First-principles data

With DFT-r2SCAN, we obtain for substitutional H on the Se site in MgZn7Se8 (F-43m, cubic) (ordered alloy, 16e Wyckoff site, mixed Zn3Mg1 coordination shell, average bond length 2.47 Å) a distance between H and its nearest neighbor Zn in the +1 charge state of 1.69 Å, an off-center displacement of H (charge state +1) of 0.76 Å, a distance between H and its nearest neighbor Zn in the -1 charge state of 1.59 Å and an off-center displacement of H (charge state -1) of 1.28 Å.